Task: estimate the HISS result for a regular Si-Si bond with added 2 H near the interface of nitrided SiO2 on Si(001) (1.2 Å into the Si from interface 1) (remark: one site in one model; shallow levels aren't counted).
Answer: charge state stable for all Fermi levels in the Si band gap 0.00 e